{"compound": "ordered Mg0.5Zn0.5Se", "space_group": "#115", "system": "Ti interstitial, chemically ordered alloy", "method": "DD-RSH-CAM", "shortest Ti–Se bond length, q = +3 [Å]": 2.46, "shortest Ti–Se bond length, q = +2 [Å]": 2.72, "shortest Ti–Zn bond length, q = +1 [Å]": 2.70, "shortest Ti–Zn bond length, q = 0 [Å]": 2.61}